Computed values

When FeTi2Si2 (iron titanium silicide) [C2/m] (-3% biaxial strain parallel to (001)) is calculated with PET-OMat-S (machine-learned potential), the E_strained − E_unstrained is 26.61 meV atom⁻¹ and the ⟨σ∥⟩ (tension positive) is -10.84 GPa. When Ga4NP3 [P3m1] (-1% uniaxial strain along [1-100]) is calculated with r²SCAN, the E_strained − E_unstrained is 0.740 meV atom⁻¹ and the applied uniaxial stress (σ > 0 for tension) is -1.404 GPa. When Cr2MoVN4 [P-6m2] (-2.25% biaxial strain in the (0001) plane, other dimensions held) is calculated with MACE-MPA-0 (machine-learned potential), the E_strained − E_unstrained is 20.51 meV atom⁻¹ and the ⟨σ∥⟩ (tension positive) is -17.52 GPa. We ran MACE-MPA-0 (machine-learned potential) on Ag5SbS4 [C2/m] (uniaxial strain ∥ [100]: -2%) and found that its E_strained − E_unstrained is 0.552 meV atom⁻¹ and its applied uniaxial stress (σ > 0 for tension) is -0.333 GPa. When inverse perovskite Sc3InN (+1.5% axial strain along [001] at fixed cross-section) is calculated with MACE-MPA-0 (machine-learned potential), the E_strained − E_unstrained is 2.157 meV atom⁻¹ and the applied uniaxial stress (σ > 0 for tension) is 2.527 GPa. When AcCd2BiO6 (actinium cadmium bismuth oxide) [R3] (-3.6% (0001) biaxial strain, out-of-plane dimension fixed) is calculated with r²SCAN, the E_strained − E_unstrained is 43.99 meV atom⁻¹ and the ⟨σ∥⟩ (tension positive) is -13.38 GPa. When CsPbInCl6 (cesium lead indium chloride) [P312] (-1.5% biaxial strain parallel to (0001)) is calculated with MACE-MPA-0 (machine-learned potential), the E_strained − E_unstrained is 1.478 meV atom⁻¹ and the ⟨σ∥⟩ (tension positive) is -0.394 GPa. We ran PET-MAD-S 1.6 (machine-learned potential) on body-centered cubic Mo (uniaxial strain ∥ [001]: -2.4%) and found that its E_strained − E_unstrained is 7.573 meV atom⁻¹ and its applied uniaxial stress (σ > 0 for tension) is -6.488 GPa. When TiV3O8 (titanium vanadium oxide) [Pm] (sheared by +1.2% between the [100] and [010] axes) is calculated with MACE-MPA-0 (machine-learned potential), the E_strained − E_unstrained is 0.141 meV atom⁻¹ and the shearing stress is 0.220 GPa. We ran PET-OMAD-S (machine-learned potential) on HfZr2Mg3 intermetallic [I4/mmm] (-3% biaxial strain parallel to (110)) and found that its E_strained − E_unstrained is 3.582 meV atom⁻¹ and its ⟨σ∥⟩ (tension positive) is -0.564 GPa. We ran HSE06 on UMn2Ge2 [I4/mmm] (+2.4% biaxial strain in the (001) plane) (remark: doubtful) and found that its E_strained − E_unstrained is 9.632 meV atom⁻¹ and its ⟨σ∥⟩ (tension positive) is 3.001 GPa. When ScNi2Si3 (scandium nickel silicide) [I4/mmm] (+3% axial strain along [100] at fixed cross-section) is calculated with PET-MAD-S 1.6 (machine-learned potential), the E_strained − E_unstrained is 8.193 meV atom⁻¹ and the applied uniaxial stress (σ > 0 for tension) is 6.094 GPa. When RhCo2Ni8 [C2/m] (-2.4% biaxial strain in the (010) plane) is calculated with PBEsol (remark: doubtful), the E_strained − E_unstrained is 12.86 meV atom⁻¹. We ran PET-OMat-S (machine-learned potential) on IrCo2Ni8 intermetallic [C2/m] (-3% axial strain along [010] at fixed cross-section) and found that its E_strained − E_unstrained is 8.873 meV atom⁻¹ and its applied uniaxial stress (σ > 0 for tension) is -8.684 GPa. We ran GFN1-xTB (tight binding) on GaAl2PAs2 [Imm2] (-2% biaxial strain parallel to (100)) and found that its E_strained − E_unstrained is 7.089 meV atom⁻¹ and its ⟨σ∥⟩ (tension positive) is -2.596 GPa. We ran EAM (force field) on fcc Au (+1.5% biaxial strain parallel to (111)) and found that its E_strained − E_unstrained is 4.398 meV atom⁻¹ and its ⟨σ∥⟩ (tension positive) is 2.678 GPa. We ran TM on YTi2N3 [I4/mmm] (+1% biaxial strain in the (001) plane) and found that its E_strained − E_unstrained is 3.209 meV atom⁻¹ and its ⟨σ∥⟩ (tension positive) is 4.905 GPa. When Cu3TaS3Te [R3m] (uniaxial strain ∥ [1-100]: -2%) is calculated with MACE-MPA-0 (machine-learned potential), the E_strained − E_unstrained is 1.484 meV atom⁻¹ and the applied uniaxial stress (σ > 0 for tension) is -1.036 GPa. When V2Sn intermetallic [I4/mmm] (+1.5% biaxial strain parallel to (001)) is calculated with PET-MAD-S 1.6 (machine-learned potential), the E_strained − E_unstrained is 5.231 meV atom⁻¹ and the ⟨σ∥⟩ (tension positive) is 3.429 GPa. We ran r2SCAN+D3(BJ) on Cu4HfZrSe6 (copper hafnium zirconium selenide) [Pm] (uniaxial strain ∥ [010]: -0.8%) and found that its E_strained − E_unstrained is 0.552 meV atom⁻¹ and its applied uniaxial stress (σ > 0 for tension) is -0.954 GPa. We ran PET-MAD-S 1.6 (machine-learned potential) on W2CoIr intermetallic [Pmma] (-2.25% (010) biaxial strain, out-of-plane dimension fixed) and found that its E_strained − E_unstrained is 32.73 meV atom⁻¹ and its ⟨σ∥⟩ (tension positive) is -17.61 GPa. When Cu2ZnGeTe4 [Ama2] (+1.5% axial strain along [010] at fixed cross-section) is calculated with PBEsol, the E_strained − E_unstrained is 1.543 meV atom⁻¹ and the applied uniaxial stress (σ > 0 for tension) is 1.284 GPa. When Ti3Cu4 intermetallic [I4/mmm] (+2.4% biaxial strain parallel to (001)) is calculated with EAM (force field), the E_strained − E_unstrained is 3.573 meV atom⁻¹ and the ⟨σ∥⟩ (tension positive) is 1.713 GPa. We ran LDA on GaAl2P3 (gallium aluminum phosphide) [Cc] (uniaxial strain ∥ [100]: +2%) and found that its E_strained − E_unstrained is 3.186 meV atom⁻¹ and its applied uniaxial stress (σ > 0 for tension) is 2.604 GPa. We ran PET-OMAD-S (machine-learned potential) on Pb4SnSTe4 [I4/mmm] (-2.4% uniaxial strain along [001], other dimensions held) and found that its E_strained − E_unstrained is 7.546 meV atom⁻¹ and its applied uniaxial stress (σ > 0 for tension) is -3.381 GPa. We ran PBEsol on Sc5Ge3 (scandium germanide) [P6_3/mcm] (+3% (0001) biaxial strain, out-of-plane dimension fixed) and found that its E_strained − E_unstrained is 26.74 meV atom⁻¹ and its ⟨σ∥⟩ (tension positive) is 6.764 GPa. When In7GaP5Sb3 [R3m] (+0.75% biaxial strain parallel to (0001)) is calculated with PBEsol, the E_strained − E_unstrained is 1.107 meV atom⁻¹ and the ⟨σ∥⟩ (tension positive) is 0.844 GPa. We ran r²SCAN on Zr8V intermetallic [I4/mmm] (-1.5% biaxial strain parallel to (001)) (remark: doubtful) and found that its E_strained − E_unstrained is 3.962 meV atom⁻¹. When gamma-MoNi3 (-2.4% biaxial strain parallel to (010)) is calculated with PET-OMat-S (machine-learned potential), the E_strained − E_unstrained is 17.39 meV atom⁻¹ and the ⟨σ∥⟩ (tension positive) is -9.708 GPa. When scheelite-type SrZnF4 (+1.5% biaxial strain parallel to (100)) is calculated with CHGNet 0.3.0 (machine-learned potential), the E_strained − E_unstrained is 1.205 meV atom⁻¹ and the ⟨σ∥⟩ (tension positive) is 0.928 GPa. We ran r²SCAN on NiAuSn8 intermetallic [C222] (-2% biaxial strain parallel to (001)) (remark: doubtful) and found that its E_strained − E_unstrained is 9.253 meV atom⁻¹. When ScPd6Sb [P4/mmm] (-1.2% biaxial strain in the (100) plane) is calculated with SevenNet-l3i5 (machine-learned potential), the E_strained − E_unstrained is 3.616 meV atom⁻¹ and the ⟨σ∥⟩ (tension positive) is -2.951 GPa.